Calculated properties

According to r²SCAN+rVV10, La<sub>16</sub>FeCu<sub>15</sub>Sb<sub>32</sub> (space group I-42m) has a calculated band gap of 0.00 eV.

According to r2SCAN, Ba<sub>4</sub>As<sub>2</sub>Se (space group I-42d) (treated as non-magnetic) has a density of 5.20 g/cm³ and a cohesive energy of 4.02 eV/atom.

At the r2SCAN level, Fe3GaSi2 (space group P4/mmm) shows a net magnetic moment of 0.00 μB/atom.

At the DD-r²SCANH with spin-orbit coupling level, LiAsO3 (space group R3c) shows an excess of the least direct gap over the band gap by DD-r2SCANH of 0.10 eV.

According to HSE06 with spin-orbit coupling, BiInS<sub>2</sub> (space group R-3m) has a calculated band gap of 0.07 eV.

At the the study of doping limits (r²SCAN, against HSE06's band edges) level, chalcopyrite LiInSe2 (space group I-42d) shows a n-type doping limit below the conduction-band bottom of -0.16 eV, a p-type doping limit above the valence-band top of 0.54 eV and a higher doping limit of 0.54 eV.

According to r²SCAN, against HSE06's band edges, nickel in an interstitial position in zinc silicate-IV has a defect's donor level, below the conduction-band bottom of 0.90 eV and a defect's deepest level, from the nearer band edge of 2.29 eV.

According to r2SCAN, Sc<sub>3</sub>GeN (space group P4/mbm) has a volume of 16.5 Å³/atom.